DFT results

formula  space group  functional  result
Mg2ScTaO6  R3  r²SCAN  electron effective mass m* 3.00 mₑ
Au₃Mg  I4/mmm  r²SCAN  calculated bandgap energy 0.00 eV
C₄H₉NO  P2₁/c  r²SCAN+rVV10  mean Bader charge on carbon atoms 0.39 e; mean Bader charge on hydrogen atoms 0.12 e; mean Bader charge on oxygen atoms -1.28 e; mean Bader charge on nitrogen atoms -1.36 e
Ir₅MoV₄  P4/mmm  r²SCAN  number of electrons in occupied 3d states per V atom 3.8; DOS-weighted average of E − EF over occupied V 3d states -2.33 eV; number of electrons in occupied 4d states per Mo atom 5.2; DOS-weighted average of E − EF over occupied Mo 4d states -3.03 eV; number of electrons in occupied 5d states per Ir atom 7.9; DOS-weighted average of E − EF over occupied Ir 5d states -3.61 eV